Computed values

| Compound | Symmetry | Functional | Colour CIELAB (L*) | Colour CIELAB (a*) | Colour CIELAB (b*) | Colour CIELAB (C*) |
|---|---|---|---|---|---|---|
| cubic CaLaAgZn | F$\bar{4}$3m, No. 216 | r2SCAN | 80 | -11 | 14 | 18 |
| hexagonal Y$_{3}$Pd$_{3}$Al$_{2}$ | P6$_{3}$/mcm, No. 193 | r2SCAN | 78 | 0.00 | 10 | 10 |